Computed values

Sc5GeS4, (110) film, about 12 Å thick ({210} on the underlying cubic axes); mBEEF; density of states within about 0.2 eV of the Fermi level 0.476 states/eV per atom
ZrAuCu [I4mm], (100) surface, 3.4 Å film; DFT (r2SCAN) (remark: doubtful); density of states within about 0.2 eV of the Fermi level 0.403 states/eV per atom
Ag4Cu [Cmcm]; DFT-PBEsol; density of states within about 0.2 eV of the Fermi level 0.263 states/eV per atom
Ce2Si7 [Cmmm]; mBEEF; density of states within about 0.2 eV of the Fermi level 0.819 states/eV per atom
La4Zn2O [I4/mmm]; HSE12; density of states within about 0.2 eV of the Fermi level 0.213 states/eV per atom
AlB2-type YB2(10-11) slab, 20.5 Å thick layer; hybrid DFT (HSE06); density of states within about 0.2 eV of the Fermi level 0.226 states/eV per atom
Nb2Fe [I4/mmm]; N12; density of states within about 0.2 eV of the Fermi level 0.898 states/eV per atom; mean Fermi velocity 3.375 10⁵ m/s; spin polarisation near the Fermi level 38.84 %; largest spin moment on one atom 1.198 μB
SrZn2As2, (100) slab, thickness: approx. 8 Å, indexing: ordered cell, substitution: Sb for outermost As; DFT (LDA); density of states within about 0.2 eV of the Fermi level 0.227 states/eV per atom